[PBEsol] Sr2MnO3 (space group C2/c), +2% biaxial strain in the (001) plane (remark: not the ground state; doubtful): direction-averaged hole mass m_h (harmonic mean) = 2.445 m₀
[HSE06+D3(BJ)] C₈H₄Cl₂N₂ (space group No. 15), at 4 gigapascals: computed bandgap energy = 2.90 eV
[PBEsol] Ti₂TaAlIr₄Ru₈ (space group No. 42): density of states within about 0.4 eV of the Fermi energy = 1.060 states/eV per atom
[LDA+U] V₃PO₇ (space group No. 160), 120° spin structure: computed direct gap E_g,dir = 1.851 eV
[PBEsol] ZrMoSi₄C₆ (space group No. 25): enthalpy of formation = -0.01 eV per atom
[HSE06+D3(BJ)] C21H12OSe2 (space group P2/c): average electron effective mass = 3.04 m₀
[HSE06+D3(BJ)] TiSHCl (space group R3m): computed direct gap E_g,dir = 2.272 eV, direction-averaged hole mass m_h (harmonic mean) = 1.001 m₀
[PET-MAD-S 1.6 (machine-learned potential)] TlAlPo₂ (space group No. 140), +4.5% isotropic strain within the (001) plane: strain energy per atom = 15.86 meV atom⁻¹, average in-plane normal stress (+ tensile, − compressive) = 1.587 GPa
[PET-OMat-S (machine-learned potential)] BaCu3O4 (space group Cmmm), -2.25% uniaxial strain along [100], other dimensions held: strain energy per atom = 6.023 meV atom⁻¹, stress along the uniaxial loading direction (positive for tension) = -5.601 GPa
[PBEsol+DMFT] Pr2Fe2O3Se2 (space group I4/mmm), +1.5% biaxial strain in the (001) plane (remark: 4f levels left out): computed bandgap energy = 1.89 eV
[HSE06+D3(BJ)] C₁₇H₁₃F₃O₅S (space group No. 2), at 2 gigapascals (remark: doubtful: the cell isn't fully relaxed): lowest optical-branch frequency at the BZ center (negative for an imaginary mode) = 34.03 cm^-1
[PBEsol+DMFT] MnPd₅Sb (space group No. 123): maximum long-time d-shell magnetic moment in the paramagnetic phase = 4.176 μ_B, max. instantaneous d moment = 4.246 μ_B
[r²SCAN] Li₂SrGeSe₄ (space group No. 121): direction-averaged hole mass m_h (harmonic mean) = 0.660 m₀, 50th-percentile optical transition energy = 5.910 eV
[MS-B86bl] NiAs-type IrSn (space group P63/mmc) (remark: doubtful: it includes the strain energy of another functional's geometry): enthalpy of formation = -0.21 eV per atom
[r²SCAN] PdCu₂Si (space group No. 139): enthalpy of formation = -0.20 eV per atom
[LDA] TaNbI₆Br₂ (space group No. 5), uniaxially strained by +0.75% along [010] (remark: doubtful: the gap is so narrow that the bands may be inverted): direction-averaged hole mass m_h (harmonic mean) = 0.791 m₀
[r²SCAN] V4TiC5 (space group R-3m), +2% biaxial strain in the (0001) plane: unit-cell edge length a = 3.014 angstrom, unit-cell parameter c = 35.82 angstrom, density = 5.510 g/cm³, ⟨d_NN⟩ = 2.099 angstrom, minimum first-shell distance around C = 2.077 angstrom, distance from C to its farthest first-shell neighbor = 2.148 angstrom
[M06-2X] K₂SI₃Br₃ (space group No. 42), +0.8% isotropic strain within the (001) plane: computed bandgap energy = 3.51 eV
[r²SCAN] Y₃GaSe₂ (space group No. 71), at 3 gigapascals: distance from Se to its farthest first-shell neighbor = 2.895 angstrom, ΔV/V = -3.758 %
[r²SCAN+SOC] Rh7Cd (space group Fm-3m): enthalpy of formation = 0.03 eV per atom
[HSE06+D3] C₅₂H₃₂N₆ (space group No. 2), at 1 gigapascals: computed bandgap energy = 2.32 eV
[r²SCAN] La₃CuSnSe₇ (space group No. 173), (0001) biaxial strain, ε_∥ = +2%, ε_⊥ = 0: strain energy per atom = 7.643 meV atom⁻¹, average in-plane normal stress (+ tensile, − compressive) = 2.273 GPa
[HSE06] double perovskite tricalcium tungstate, uniaxially strained by +2.4% along [100]: strong-absorption onset (α = 10 μm⁻¹) = 5.006 eV, power reflection coefficient at 589 nm = 11.97 %, optical constant n at 589 nm = 2.058, k (589 nm) = 0.000, optical constant n at 193 nm = 1.771, k (193 nm) = 1.541
[LC-ωPBE] Cu₂HPSe₄ (space group No. 1): computed direct gap E_g,dir = 5.952 eV
[r²SCAN] SrAg₂GeS₃Se (space group No. 4): enthalpy of formation = -0.87 eV per atom
[r²SCAN+SOC] Pd₄Ag₂ZnGa (space group No. 123): density of states within about 0.2 eV of the Fermi energy = 0.268 states/eV per atom
[vdW-DF-cx] WVSTe₃ (space group No. 156): magnetic moment per atom = 0.13 μB per atom
[SevenNet-0 (machine-learned potential)] VRu₂MoN₄ (space group No. 164): atomic volume = 9.3 Å^3/atom
[vdW-DF2] Mn₂Pd₃Al (space group No. 99), treated as non-magnetic: density of states within about 0.4 eV of the Fermi energy = 1.420 states/eV per atom
[HSE06+D3] nitrogen (space group No. 194) (remark: doubtful: two programs disagree under rev-vdW-DF2): atomic volume = 21.6 Å^3/atom
[r²SCAN] Ni₂CoGaO₆ (space group No. 146), +1% isotropic strain within the (0001) plane: maximum local spin moment = 1.449 μ_B, strain energy per atom = 2.227 meV atom⁻¹, average in-plane normal stress (+ tensile, − compressive) = 4.210 GPa
[SG4] C₁₀H₆Te₂ (space group No. 2): computed bandgap energy = 2.04 eV